According to r2SCAN, monoclinic ScCuSeS (C2/m, monoclinic) (at 300 K) has a cubic anharmonicity of the forces at classical thermal amplitudes as a percentage of the harmonic term of 22, a percent 4-phonon contribution to τ⁻¹ of heat-carrying phonons of 14 and a 100 × κC/(κP + κC) of 5.
At the r2SCAN+U level, monoclinic WAlO4 (C2/m, monoclinic) (at 600 K) shows a median vg of heat-carrying phonons along the direction of lowest κ of 2.7 km s⁻¹ and a median lifetime of heat-carrying phonons along the direction of lowest thermal conductivity of 6.7 ps.